zincblende silicon carbide, C-site B (B_C), ground-state configuration in each charge state | HSE06 hybrid DFT (remark: it may have changed its form; not checked against measurements) | transition level above the valence band top at -1% strain under uniaxial stress along [110] in the most favourable orientation (0/-1): 0.692 eV
aluminum arsenide, As monovacancy (V_As), ground-state configuration in each charge state | HSE06 hybrid DFT (remark: it may have changed its form; not checked against measurements) | transition level above the valence band top at -1% strain under uniaxial stress along [110] in the most favourable orientation (+1/-1): 1.169 eV
zincblende Si0.5Ge0.5 [No. 216], Si-site Mn (Mn_Si), ordered phase of the alloy, minimum-energy defect configuration at each q | HSE06 hybrid DFT (remark: it may have changed its form; not checked against measurements) | transition level above the valence band top at -1% strain under uniaxial stress along [110] in the most favourable orientation (-1/-2): 0.680 eV